Relaxed structures from a DFT study of C at the coincidence interface of Rh(111) with TiN(001)

They can include metastable forms and reference structures, such as a clean host or a free molecule. Learned potentials proposed many of the starting structures, and made any amorphous part.

A periodic cell (CN44Rh96Ti44), relaxed in r2SCAN with the first 38 atoms held:
185
Lattice="-2.6874 9.3093 0 -10.7495 0 0 0.4083 1.3822 21.9983" pbc="T T T"
N -6.881 10.196 18.382
Ti -6.222 1.343 18.542
N -8.317 1.757 18.542
N -1.761 2.547 18.546
Ti -3.831 2.932 18.534
N -5.904 3.469 18.491
Ti -7.936 3.831 18.547
N -10.029 4.297 18.529
N -3.457 5.067 18.523
Ti -5.543 5.539 18.524
N -7.606 6.022 18.494
N -11.761 6.814 18.474
N -5.158 7.612 18.507
Ti -7.256 8.15 18.543
N -9.307 8.539 18.509
Ti -4.852 9.744 18.547
Ti -10.439 2.173 18.62
Ti -1.404 4.754 18.635
Ti -9.648 6.369 18.592
Ti -3.11 7.27 18.577
Ti -11.348 8.917 18.623
N -2.752 9.334 18.558
Rh -2.211 2.111 20.636
Rh -3.568 4.478 20.612
Rh -7.611 6.613 20.608
Rh -4.902 6.829 20.635
Rh -8.946 8.991 20.632
Rh -7.676 2.021 20.659
Rh -6.253 4.283 20.658
Rh -3.489 9.085 20.696
Rh -4.891 2.052 20.825
Rh -9.053 4.38 20.77
Rh -6.227 9.084 20.819
Rh -2.175 6.724 20.885
Rh -10.283 2.064 21.022
Rh -0.878 4.394 21.004
Rh -10.323 6.718 20.964
Rh -11.631 9.037 21.001
Rh -6.699 4.522 0.893
Rh -8.056 6.845 0.932
Rh -9.412 9.175 0.947
Rh -8.058 2.206 0.953
Rh -5.357 2.219 0.954
Rh -2.697 2.222 1.014
Rh -9.375 4.542 1.042
Rh -4.027 4.572 0.952
Rh -5.351 6.891 0.968
Rh -6.7 9.207 0.983
Rh -4.027 9.193 1.044
Rh -1.312 4.535 1.147
Rh -10.708 6.885 1.114
Rh -2.667 6.862 1.095
Rh -12.05 9.21 1.139
Rh -10.707 2.215 1.151
Rh -5.38 3.759 3.124
Rh -6.717 6.075 3.135
Rh -6.709 1.435 3.169
Rh -4.047 1.432 3.158
Rh -1.349 1.431 3.22
Rh -8.035 3.759 3.184
Rh -2.708 3.756 3.202
Rh -9.367 6.086 3.229
Rh -4.051 6.085 3.181
Rh -8.059 8.406 3.168
Rh -5.39 8.412 3.173
Rh -2.677 8.413 3.232
Rh -9.362 1.442 3.271
Rh -10.708 3.764 3.271
Rh -12.067 6.086 3.256
Rh -10.707 8.423 3.257
Rh -2.707 0.646 5.346
Rh -4.059 2.972 5.347
Rh -5.401 5.301 5.343
Rh -4.038 7.633 5.343
Rh 0.009 0.649 5.394
Rh -5.398 0.65 5.382
Rh -6.733 2.974 5.404
Rh -1.339 2.973 5.368
Rh -10.731 5.307 5.444
Rh -8.064 5.302 5.432
Rh -2.679 5.294 5.355
Rh -12.07 7.644 5.394
Rh -6.746 7.631 5.355
Rh -8.034 0.651 5.47
Rh -9.38 2.979 5.46
Rh -9.39 7.642 5.462
Rh -2.706 2.194 7.494
Rh -4.051 4.522 7.485
Rh -1.353 4.488 7.536
Rh -2.755 6.808 7.501
Rh -5.401 6.866 7.483
Rh -6.75 9.188 7.52
Rh -4.076 9.186 7.499
Rh -10.768 2.196 7.557
Rh -5.399 2.195 7.552
Rh -6.732 4.509 7.583
Rh -10.672 6.813 7.631
Rh -12.09 9.236 7.596
Rh -8.032 2.201 7.743
Rh -9.376 4.526 7.718
Rh -8.054 6.847 7.673
Rh -9.363 9.185 7.785
C -12.119 7.557 8.737
Rh -4.022 1.43 9.692
Rh -1.368 1.413 9.744
Rh -5.343 3.743 9.72
Rh -2.719 3.73 9.707
Rh -4.102 6.039 9.695
Rh -5.42 8.386 9.658
Rh -9.505 1.456 9.829
Rh -10.832 3.713 9.753
Rh -6.686 6.046 9.767
Rh -2.849 8.396 9.849
Rh -1.42 5.978 9.935
Rh -7.998 8.363 10.015
Rh -6.682 1.4 10.089
Rh -8.091 3.737 10.097
Rh -9.436 6.08 10.122
Rh -10.864 8.491 10.113
Ti -1.724 2.645 12.022
Ti -3.426 5.103 11.972
Ti -5.087 7.604 12.001
Ti -4.119 0.844 12.067
Ti -8.355 1.765 12.135
Ti -5.86 3.424 12.099
Ti -10.063 4.274 12.11
Ti -7.584 5.98 12.121
Ti -2.728 9.468 12.133
N -6.255 1.336 12.197
N -7.959 3.861 12.215
N -9.66 6.382 12.221
Ti -11.799 6.857 12.196
N -7.229 8.083 12.181
Ti -9.307 8.523 12.215
N -11.362 8.925 12.207
N -10.41 2.195 12.322
N -3.795 3.015 12.306
N -1.373 4.712 12.332
N -5.496 5.536 12.302
N -3.068 7.239 12.332
N -4.772 9.793 12.295
N -4.174 0.896 14.248
Ti -6.254 1.337 14.3
N -8.331 1.747 14.285
Ti -10.416 2.186 14.347
N -1.733 2.592 14.315
Ti -3.791 3.009 14.289
N -5.884 3.436 14.273
Ti -7.967 3.86 14.318
N -10.045 4.289 14.295
Ti -1.377 4.721 14.322
N -3.44 5.124 14.322
Ti -5.509 5.548 14.296
N -7.594 5.974 14.273
Ti -9.669 6.373 14.315
N -11.752 6.825 14.302
Ti -3.096 7.252 14.32
N -5.152 7.667 14.278
Ti -7.215 8.088 14.296
N -9.306 8.514 14.281
Ti -11.393 8.942 14.338
N -2.709 9.368 14.301
Ti -4.777 9.782 14.3
N -6.262 1.33 16.419
Ti -8.339 1.74 16.417
Ti -1.737 2.586 16.447
N -3.813 3.007 16.438
Ti -5.892 3.452 16.391
N -7.969 3.864 16.437
Ti -10.044 4.278 16.445
N -5.522 5.547 16.439
Ti -7.606 6.005 16.399
N -9.676 6.403 16.443
Ti -11.754 6.821 16.435
Ti -5.156 7.64 16.413
N -7.233 8.092 16.421
Ti -9.313 8.531 16.384
Ti -2.718 9.361 16.438
N -4.791 9.771 16.445
Ti -6.862 10.192 16.364
N -10.412 2.165 16.486
N -1.37 4.693 16.482
Ti -3.44 5.108 16.451
N -3.082 7.233 16.467
N -11.391 8.943 16.46

A periodic cell (CN44Rh96Ti44), relaxed in r2SCAN with the first 38 atoms held:
185
Lattice="-2.6874 9.3093 0 -10.7495 0 0 0.4083 1.3822 21.9983" pbc="T T T"
N -6.881 10.196 18.382
Ti -6.222 1.343 18.542
N -8.317 1.757 18.542
N -1.761 2.547 18.546
Ti -3.831 2.932 18.534
N -5.904 3.469 18.491
Ti -7.936 3.831 18.547
N -10.029 4.297 18.529
N -3.457 5.067 18.523
Ti -5.543 5.539 18.524
N -7.606 6.022 18.494
N -11.761 6.814 18.474
N -5.158 7.612 18.507
Ti -7.256 8.15 18.543
N -9.307 8.539 18.509
Ti -4.852 9.744 18.547
Ti -10.439 2.173 18.62
Ti -1.404 4.754 18.635
Ti -9.648 6.369 18.592
Ti -3.11 7.27 18.577
Ti -11.348 8.917 18.623
N -2.752 9.334 18.558
Rh -2.211 2.111 20.636
Rh -3.568 4.478 20.612
Rh -7.611 6.613 20.608
Rh -4.902 6.829 20.635
Rh -8.946 8.991 20.632
Rh -7.676 2.021 20.659
Rh -6.253 4.283 20.658
Rh -3.489 9.085 20.696
Rh -4.891 2.052 20.825
Rh -9.053 4.38 20.77
Rh -6.227 9.084 20.819
Rh -2.175 6.724 20.885
Rh -10.283 2.064 21.022
Rh -0.878 4.394 21.004
Rh -10.323 6.718 20.964
Rh -11.631 9.037 21.001
Rh -6.704 4.553 0.892
Rh -4.032 4.604 0.95
Rh -8.063 6.88 0.935
Rh -8.062 2.238 0.952
Rh -5.361 2.248 0.954
Rh -2.702 2.255 1.019
Rh -9.379 4.576 1.041
Rh -5.354 6.923 0.97
Rh -9.419 9.208 0.951
Rh -6.703 9.237 0.984
Rh -4.032 9.224 1.049
Rh -1.318 4.568 1.145
Rh -10.712 6.916 1.116
Rh -2.673 6.893 1.095
Rh -12.053 9.237 1.14
Rh -10.712 2.246 1.15
Rh -5.388 3.806 3.121
Rh -6.726 6.124 3.132
Rh -6.72 1.478 3.169
Rh -4.056 1.477 3.161
Rh -1.356 1.476 3.225
Rh -8.044 3.806 3.181
Rh -2.713 3.807 3.205
Rh -9.379 6.137 3.235
Rh -4.056 6.135 3.182
Rh -8.07 8.455 3.169
Rh -5.398 8.46 3.178
Rh -2.682 8.459 3.241
Rh -9.371 1.484 3.268
Rh -10.719 3.814 3.264
Rh -12.075 6.138 3.262
Rh -10.721 8.467 3.272
Rh -2.719 0.708 5.345
Rh -4.072 3.04 5.342
Rh -5.413 5.354 5.33
Rh -4.044 7.685 5.349
Rh -10.742 0.72 5.396
Rh -5.415 0.709 5.385
Rh -6.741 3.031 5.41
Rh -9.375 3.059 5.427
Rh -1.344 3.05 5.368
Rh -8.069 5.37 5.427
Rh -2.696 5.369 5.361
Rh -12.08 7.709 5.447
Rh -6.759 7.694 5.364
Rh -8.053 0.715 5.482
Rh -10.734 5.384 5.452
Rh -9.41 7.699 5.479
Rh -10.743 2.29 7.522
Rh -2.721 2.278 7.471
Rh -4.062 4.612 7.477
Rh -1.369 4.608 7.525
Rh -5.407 6.923 7.469
Rh -2.718 6.942 7.542
Rh -4.06 9.25 7.477
Rh -6.758 9.261 7.528
Rh -5.411 2.268 7.556
Rh -6.749 4.591 7.587
Rh -12.125 9.271 7.64
Rh -8.054 2.278 7.736
Rh -9.399 4.62 7.7
Rh -10.765 6.949 7.701
Rh -8.088 6.92 7.652
Rh -9.417 9.244 7.763
Rh -1.41 1.595 9.649
Rh -4.063 1.529 9.689
Rh -10.855 3.831 9.736
Rh -5.363 3.838 9.728
Rh -2.736 3.846 9.695
Rh -4.097 6.136 9.674
Rh -5.471 8.449 9.659
Rh -9.496 1.529 9.808
Rh -6.712 6.136 9.758
Rh -1.48 6.141 9.755
Rh -2.825 8.5 9.811
Rh -8.053 8.446 9.972
Rh -10.9 8.511 10.037
Rh -6.716 1.477 10.058
Rh -8.106 3.826 10.082
Rh -9.508 6.166 10.087
C -4.453 9.507 10.955
Ti -3.42 5.076 11.939
Ti -1.71 2.713 12.022
Ti -4.273 0.849 12.054
Ti -8.32 1.766 12.14
Ti -5.856 3.431 12.111
Ti -10.039 4.244 12.102
Ti -7.61 5.942 12.108
Ti -11.777 6.772 12.1
Ti -5.127 7.432 12.098
N -6.256 1.316 12.185
N -7.959 3.845 12.212
N -9.67 6.353 12.21
N -7.239 8.061 12.188
Ti -9.34 8.471 12.175
N -11.359 8.892 12.194
N -10.391 2.138 12.296
N -3.786 2.985 12.301
N -1.367 4.685 12.344
N -5.497 5.491 12.317
N -3.064 7.174 12.347
Ti -2.56 9.363 12.255
N -4.738 9.72 12.26
N -6.861 10.181 14.235
Ti -6.255 1.32 14.314
N -8.322 1.727 14.286
Ti -10.409 2.169 14.341
N -1.724 2.564 14.295
Ti -3.779 2.983 14.286
N -5.883 3.41 14.276
Ti -7.97 3.849 14.329
N -10.039 4.263 14.292
Ti -1.366 4.691 14.341
N -3.436 5.092 14.336
Ti -5.515 5.511 14.336
N -7.601 5.953 14.273
Ti -9.676 6.352 14.324
N -11.743 6.793 14.297
Ti -3.074 7.193 14.319
N -5.15 7.627 14.271
Ti -7.23 8.068 14.279
N -9.306 8.489 14.271
Ti -11.37 8.895 14.349
N -2.689 9.331 14.324
Ti -4.772 9.751 14.296
N -6.26 1.317 16.424
Ti -8.335 1.729 16.415
Ti -1.736 2.568 16.439
N -3.811 2.993 16.436
Ti -5.89 3.438 16.391
N -7.968 3.854 16.44
Ti -10.042 4.264 16.445
N -5.521 5.535 16.449
Ti -7.607 5.994 16.4
N -9.677 6.391 16.444
Ti -11.752 6.804 16.445
Ti -5.156 7.627 16.401
N -7.232 8.081 16.416
Ti -9.313 8.517 16.385
Ti -2.708 9.347 16.419
N -4.788 9.756 16.426
Ti -6.864 10.179 16.356
N -10.41 2.152 16.481
N -1.368 4.68 16.489
Ti -3.437 5.091 16.456
N -3.079 7.218 16.469
N -11.386 8.929 16.468

A periodic cell (CN44Rh96Ti44), relaxed in r2SCAN with the first 38 atoms held:
185
Lattice="-2.6874 9.3093 0 -10.7495 0 0 0.4083 1.3822 21.9983" pbc="T T T"
N -6.881 10.196 18.382
Ti -6.222 1.343 18.542
N -8.317 1.757 18.542
N -1.761 2.547 18.546
Ti -3.831 2.932 18.534
N -5.904 3.469 18.491
Ti -7.936 3.831 18.547
N -10.029 4.297 18.529
N -3.457 5.067 18.523
Ti -5.543 5.539 18.524
N -7.606 6.022 18.494
N -11.761 6.814 18.474
N -5.158 7.612 18.507
Ti -7.256 8.15 18.543
N -9.307 8.539 18.509
Ti -4.852 9.744 18.547
Ti -10.439 2.173 18.62
Ti -1.404 4.754 18.635
Ti -9.648 6.369 18.592
Ti -3.11 7.27 18.577
Ti -11.348 8.917 18.623
N -2.752 9.334 18.558
Rh -2.211 2.111 20.636
Rh -3.568 4.478 20.612
Rh -7.611 6.613 20.608
Rh -4.902 6.829 20.635
Rh -8.946 8.991 20.632
Rh -7.676 2.021 20.659
Rh -6.253 4.283 20.658
Rh -3.489 9.085 20.696
Rh -4.891 2.052 20.825
Rh -9.053 4.38 20.77
Rh -6.227 9.084 20.819
Rh -2.175 6.724 20.885
Rh -10.283 2.064 21.022
Rh -0.878 4.394 21.004
Rh -10.323 6.718 20.964
Rh -11.631 9.037 21.001
Rh -6.665 4.537 0.895
Rh -8.023 6.86 0.936
Rh -8.023 2.221 0.951
Rh -5.318 2.236 0.952
Rh -2.662 2.236 1.024
Rh -9.34 4.558 1.035
Rh -3.994 4.586 0.956
Rh -5.315 6.908 0.966
Rh -9.377 9.191 0.955
Rh -6.662 9.226 0.978
Rh -10.673 2.232 1.146
Rh -1.28 4.548 1.145
Rh -10.673 6.901 1.107
Rh -2.634 6.873 1.098
Rh -12.011 9.225 1.131
Rh -3.992 9.204 1.054
Rh -5.327 3.779 3.13
Rh -6.665 6.096 3.135
Rh -6.654 1.457 3.169
Rh -3.996 1.452 3.164
Rh -1.296 1.453 3.22
Rh -7.982 3.782 3.18
Rh -2.656 3.778 3.209
Rh -9.317 6.109 3.227
Rh -3.998 6.105 3.184
Rh -8.006 8.431 3.163
Rh -5.336 8.435 3.174
Rh -2.617 8.432 3.228
Rh -9.307 1.461 3.261
Rh -10.656 3.786 3.264
Rh -12.012 6.108 3.255
Rh -10.654 8.44 3.262
Rh -5.339 5.318 5.344
Rh -6.674 7.655 5.333
Rh -3.962 7.662 5.343
Rh -10.664 0.685 5.38
Rh -5.334 0.667 5.396
Rh -2.629 0.664 5.356
Rh -9.309 3.015 5.439
Rh -6.662 2.994 5.411
Rh -3.991 2.995 5.358
Rh -1.268 3.009 5.363
Rh -10.652 5.35 5.444
Rh -7.986 5.324 5.433
Rh -2.619 5.326 5.354
Rh -12 7.67 5.415
Rh -7.972 0.682 5.464
Rh -9.326 7.668 5.471
Rh -10.671 2.244 7.529
Rh -2.606 2.232 7.487
Rh -3.958 4.558 7.494
Rh -1.268 4.553 7.519
Rh -5.245 6.847 7.48
Rh -2.598 6.868 7.504
Rh -3.926 9.214 7.498
Rh -6.659 9.261 7.536
Rh -5.318 2.218 7.579
Rh -6.654 4.509 7.611
Rh -8.053 6.835 7.64
Rh -12.017 9.221 7.585
Rh -7.964 2.238 7.711
Rh -9.313 4.561 7.713
Rh -10.678 6.912 7.696
Rh -9.353 9.226 7.777
C -6.59 7.616 8.719
Rh -3.899 1.521 9.74
Rh -1.248 1.466 9.693
Rh -10.741 3.751 9.747
Rh -5.229 3.769 9.729
Rh -2.598 3.778 9.705
Rh -12.072 6.081 9.749
Rh -3.914 6.086 9.702
Rh -2.623 8.412 9.711
Rh -9.395 1.447 9.765
Rh -6.521 6.022 9.938
Rh -5.233 8.505 9.86
Rh -10.761 8.479 10.036
Rh -6.601 1.44 10.096
Rh -8.017 3.773 10.102
Rh -9.421 6.103 10.116
Rh -7.949 8.445 10.068
Ti -1.76 2.604 11.969
Ti -3.449 5.061 11.974
Ti -2.771 9.432 12.019
Ti -4.164 0.845 12.069
Ti -8.394 1.747 12.107
Ti -5.901 3.432 12.12
Ti -10.106 4.27 12.105
Ti -11.83 6.854 12.106
N -6.294 1.333 12.203
N -8.003 3.847 12.219
Ti -7.658 5.982 12.188
N -9.709 6.377 12.22
Ti -5.135 7.56 12.152
N -7.295 8.083 12.21
Ti -9.367 8.504 12.232
N -11.412 8.92 12.19
N -10.452 2.177 12.328
N -3.83 2.996 12.319
N -1.403 4.694 12.34
N -5.549 5.528 12.256
N -3.108 7.22 12.312
N -4.808 9.785 12.304
Ti -6.288 1.338 14.299
N -8.363 1.736 14.281
Ti -10.443 2.167 14.33
N -1.756 2.579 14.324
Ti -3.811 2.991 14.29
N -5.913 3.427 14.27
Ti -8.002 3.844 14.318
N -10.075 4.276 14.298
Ti -1.404 4.706 14.309
N -3.466 5.112 14.315
Ti -5.535 5.522 14.317
N -7.63 5.967 14.283
Ti -9.722 6.368 14.327
N -11.78 6.814 14.286
Ti -3.095 7.232 14.313
N -5.177 7.65 14.28
Ti -7.257 8.096 14.307
N -9.344 8.511 14.287
Ti -11.434 8.934 14.328
N -2.735 9.35 14.295
Ti -4.788 9.769 14.293
N -6.886 10.194 14.255
N -6.276 1.325 16.419
Ti -8.357 1.734 16.42
N -3.825 3.001 16.439
Ti -5.907 3.45 16.388
N -7.984 3.858 16.437
Ti -10.061 4.274 16.446
Ti -3.45 5.099 16.448
N -5.534 5.541 16.437
Ti -7.622 5.999 16.393
N -9.693 6.398 16.446
Ti -11.773 6.818 16.437
Ti -5.165 7.631 16.397
N -7.249 8.089 16.425
Ti -9.332 8.524 16.384
Ti -2.728 9.355 16.445
N -4.801 9.768 16.444
Ti -6.876 10.189 16.37
N -10.425 2.156 16.486
Ti -1.746 2.577 16.454
N -1.383 4.687 16.484
N -3.093 7.228 16.464
N -11.407 8.938 16.459

A periodic cell (CN44Rh96Ti44), relaxed in r2SCAN with the first 38 atoms held:
185
Lattice="-2.6874 9.3093 0 -10.7495 0 0 0.4083 1.3822 21.9983" pbc="T T T"
N -6.881 10.196 18.382
Ti -6.222 1.343 18.542
N -8.317 1.757 18.542
N -1.761 2.547 18.546
Ti -3.831 2.932 18.534
N -5.904 3.469 18.491
Ti -7.936 3.831 18.547
N -10.029 4.297 18.529
N -3.457 5.067 18.523
Ti -5.543 5.539 18.524
N -7.606 6.022 18.494
N -11.761 6.814 18.474
N -5.158 7.612 18.507
Ti -7.256 8.15 18.543
N -9.307 8.539 18.509
Ti -4.852 9.744 18.547
Ti -10.439 2.173 18.62
Ti -1.404 4.754 18.635
Ti -9.648 6.369 18.592
Ti -3.11 7.27 18.577
Ti -11.348 8.917 18.623
N -2.752 9.334 18.558
Rh -2.211 2.111 20.636
Rh -3.568 4.478 20.612
Rh -7.611 6.613 20.608
Rh -4.902 6.829 20.635
Rh -8.946 8.991 20.632
Rh -7.676 2.021 20.659
Rh -6.253 4.283 20.658
Rh -3.489 9.085 20.696
Rh -4.891 2.052 20.825
Rh -9.053 4.38 20.77
Rh -6.227 9.084 20.819
Rh -2.175 6.724 20.885
Rh -10.283 2.064 21.022
Rh -0.878 4.394 21.004
Rh -10.323 6.718 20.964
Rh -11.631 9.037 21.001
Rh -6.715 4.497 0.897
Rh -8.073 6.82 0.93
Rh -9.428 9.15 0.946
Rh -8.075 2.182 0.956
Rh -5.372 2.193 0.96
Rh -2.707 2.2 1.016
Rh -4.039 4.55 0.953
Rh -5.366 6.866 0.974
Rh -6.716 9.184 0.989
Rh -4.038 9.168 1.046
Rh -9.394 4.52 1.05
Rh -2.679 6.839 1.099
Rh -10.727 6.861 1.127
Rh -12.067 9.186 1.149
Rh -10.727 2.195 1.159
Rh -1.327 4.515 1.151
Rh -5.397 3.723 3.126
Rh -6.74 6.039 3.136
Rh -6.732 1.395 3.17
Rh -4.065 1.395 3.163
Rh -1.369 1.395 3.229
Rh -8.061 3.725 3.191
Rh -2.722 3.725 3.214
Rh -4.069 6.047 3.187
Rh -9.395 6.054 3.247
Rh -8.082 8.37 3.165
Rh -5.408 8.376 3.179
Rh -2.697 8.372 3.244
Rh -9.385 1.406 3.277
Rh -10.735 3.732 3.284
Rh -12.086 6.053 3.275
Rh -10.733 8.383 3.276
Rh -2.73 0.607 5.349
Rh -4.082 2.93 5.35
Rh -5.425 5.25 5.345
Rh -5.43 0.6 5.37
Rh -0.014 0.608 5.383
Rh -6.757 2.93 5.399
Rh -1.366 2.924 5.396
Rh -8.095 5.259 5.435
Rh -2.706 5.252 5.376
Rh -12.105 7.59 5.448
Rh -6.772 7.582 5.354
Rh -4.047 7.569 5.362
Rh -8.07 0.616 5.476
Rh -9.409 2.935 5.474
Rh -10.756 5.265 5.48
Rh -9.43 7.589 5.492
Rh -5.43 2.131 7.539
Rh -2.758 2.143 7.524
Rh -4.077 4.467 7.495
Rh -5.434 6.783 7.481
Rh -6.791 9.124 7.505
Rh -4.147 9.076 7.508
Rh -10.804 2.164 7.592
Rh -1.387 4.444 7.571
Rh -6.764 4.458 7.575
Rh -2.721 6.752 7.559
Rh -12.073 9.074 7.614
Rh -8.031 2.166 7.717
Rh -9.417 4.474 7.741
Rh -10.773 6.8 7.724
Rh -8.103 6.784 7.66
Rh -9.421 9.115 7.781
C -2.801 9.758 8.773
Rh -4.101 1.348 9.649
Rh -5.387 3.677 9.713
Rh -4.117 5.961 9.69
Rh -5.489 8.268 9.668
Rh -9.426 1.387 9.831
Rh -2.742 3.646 9.752
Rh -10.884 3.666 9.809
Rh -1.465 5.945 9.792
Rh -6.726 5.972 9.756
Rh -1.52 1.245 10.05
Rh -2.815 8.211 10.043
Rh -8.045 8.285 10.003
Rh -6.729 1.34 10.085
Rh -8.134 3.688 10.105
Rh -9.517 6.017 10.101
Rh -10.851 8.356 10.079
Ti -3.415 5.115 11.987
Ti -5.088 7.595 11.987
Ti -4.12 0.89 12.072
Ti -5.858 3.45 12.095
Ti -10.036 4.282 12.133
Ti -7.595 5.999 12.107
Ti -11.768 6.845 12.12
N -6.241 1.349 12.194
Ti -8.34 1.788 12.182
Ti -1.696 2.723 12.173
N -7.944 3.88 12.221
N -9.655 6.387 12.214
N -7.226 8.104 12.169
Ti -9.321 8.569 12.174
N -11.354 8.949 12.209
Ti -2.685 9.503 12.234
N -4.744 9.869 12.171
N -3.785 3.046 12.3
N -1.355 4.751 12.34
N -5.492 5.558 12.295
N -3.05 7.269 12.253
N -10.381 2.215 12.354
N -4.163 0.915 14.235
Ti -6.239 1.343 14.304
N -8.316 1.761 14.303
N -1.726 2.618 14.315
Ti -3.799 3.04 14.301
N -5.879 3.455 14.274
Ti -7.952 3.882 14.327
N -10.032 4.308 14.306
Ti -1.367 4.764 14.34
N -3.434 5.148 14.31
Ti -5.505 5.579 14.292
N -7.59 5.992 14.268
Ti -9.665 6.396 14.313
N -11.745 6.845 14.284
Ti -3.082 7.265 14.295
N -5.143 7.691 14.25
Ti -7.215 8.104 14.275
N -9.299 8.527 14.27
Ti -11.376 8.928 14.332
N -2.703 9.385 14.303
Ti -4.784 9.791 14.293
Ti -10.4 2.21 14.376
N -6.256 1.337 16.42
Ti -8.333 1.745 16.419
Ti -1.738 2.598 16.433
N -3.812 3.017 16.438
Ti -5.887 3.462 16.391
N -7.964 3.874 16.441
Ti -10.039 4.288 16.446
Ti -3.44 5.124 16.446
N -5.519 5.557 16.437
Ti -7.6 6.017 16.398
N -9.673 6.413 16.441
Ti -11.751 6.827 16.44
N -3.08 7.242 16.449
Ti -5.153 7.648 16.401
N -7.229 8.1 16.413
Ti -9.308 8.539 16.386
Ti -2.715 9.365 16.418
N -4.788 9.779 16.424
Ti -6.858 10.197 16.353
N -10.406 2.172 16.496
N -1.368 4.706 16.485
N -11.385 8.948 16.461
